crystal, symmetry, theory, bulk modulus B [GPa]
ScAu2, I4/mmm, r²SCAN, 132